Calculated properties

a free-standing (011) film of 8 cation layers cut from polar orthorhombic (Pca21) Hf0.5Zr0.5O2, polar axis c, Hf and Zr in alternate planes, with 2 H2O taken up on each face and 1 × (H⁺ taken off on the positive face and H⁺ added on the negative face) per 37 Å² cell
functional: LDA on r2SCAN+rVV10 geometries
remark: not checked against measurements; the bare film is only metastable
ΔE$_{ads}$ per cell for H$_{2}$O on the clean film (negative for exothermic adsorption): -8.015 eV